Calculated properties

Q: What does r2SCAN meta-GGA give for MoZr2C2N in P3m1?
A: The volume is 12 Å³ per atom.